Within PBEsol, ordered Cd₀.₇₅Zn₀.₂₅Se₀.₇₅Te₀.₂₅ (space group Pm) (-0.8% biaxial strain parallel to (010)) is found to have a lowest Γ-point phonon frequency excluding acoustic modes (imaginary reported as negative) of 32.84 cm⁻¹.
CuAuSrGe₂ (space group I4̄m2) (biaxially strained by +2.25% in the (001) plane, cell otherwise fixed) was studied in HSE06, where its lowest Γ-point phonon frequency excluding acoustic modes (imaginary reported as negative) equals 33.22 cm⁻¹.
MgZnSeS (space group P1) (+1.2% biaxial strain in the (001) plane) was studied in PBEsol, where its lowest Γ-point phonon frequency excluding acoustic modes (imaginary reported as negative) equals 56.99 cm⁻¹, its mean clamped-ion dielectric constant equals 5.896 and its polarization-averaged long-wavelength refractive index equals 2.428.
Within r2SCAN, Zn₃HgMg₂Se₆ (space group P3m1) is found to have a lowest Γ-point phonon frequency excluding acoustic modes (imaginary reported as negative) of 20.49 cm⁻¹.
IrCaKH₆ (space group F4̄3m) was studied in N12, where its lowest Γ-point phonon frequency excluding acoustic modes (imaginary reported as negative) equals 125.7 cm⁻¹, its mean clamped-ion dielectric constant equals 3.705, its polarization-averaged long-wavelength refractive index equals 1.925 and its extraordinary minus ordinary refractive index equals 0.000.
Within PBEsol, RhFeBaP₂ (space group I4̄m2) (uniaxial strain ∥ [001]: +0.5%) is found to have a lowest Γ-point phonon frequency excluding acoustic modes (imaginary reported as negative) of 88.76 cm⁻¹.
TiGa₃AlO₈ (space group Cm) (at p = 5 GPa) was studied in r2SCAN, where its lowest Γ-point phonon frequency excluding acoustic modes (imaginary reported as negative) equals 83.36 cm⁻¹, its mean clamped-ion dielectric constant equals 3.917 and its polarization-averaged long-wavelength refractive index equals 1.979.
Within PBEsol, V₂HfO₄ (space group Imma) is found to have a lowest Γ-point phonon frequency excluding acoustic modes (imaginary reported as negative) of -120.2 cm⁻¹.
Pd₅Ti₃ (space group P4/mmm) (+1.6% biaxial strain parallel to (110)) was studied in MEAM (force field), where its lowest Γ-point phonon frequency excluding acoustic modes (imaginary reported as negative) equals 73.73 cm⁻¹.
CrTiAg₂S₄ (space group P2/m) (fixed Na₂TiCrS₄ cell) was studied in MACE-MPA-0 (machine-learned potential), where its lowest Γ-point phonon frequency excluding acoustic modes (imaginary reported as negative) equals -54.82 cm⁻¹.
Within PBEsol, Pb3Sn2Se5 (space group Immm) is found to have a lowest Γ-point phonon frequency excluding acoustic modes (imaginary reported as negative) of 18.13 cm⁻¹.
Within PBEsol, Hg₂AgBS₄ (space group I4̄) (fixed AgHg₂BSe₄ cell) is found to have a lowest Γ-point phonon frequency excluding acoustic modes (imaginary reported as negative) of 24.11 cm⁻¹.
Pt2NiAl3 (space group R3m) (+1% biaxial strain in the (11-20) plane, other dimensions held) was studied in r2SCAN, where its lowest Γ-point phonon frequency excluding acoustic modes (imaginary reported as negative) equals 72.50 cm⁻¹.
Within PBEsol, α-cristobalite SiO₂ is found to have a lowest Γ-point phonon frequency excluding acoustic modes (imaginary reported as negative) of 36.96 cm⁻¹.
Within MACE-MPA-0+D3(BJ) (machine-learned potential), AuNCO (space group Cmcm) is found to have a lowest Γ-point phonon frequency excluding acoustic modes (imaginary reported as negative) of 43.88 cm⁻¹.
Within PBEsol, ordered Mg₀.₂₅Zn₀.₇₅S (space group R3m) (fixed MgZn₃Se₄ cell) is found to have a lowest Γ-point phonon frequency excluding acoustic modes (imaginary reported as negative) of 53.89 cm⁻¹.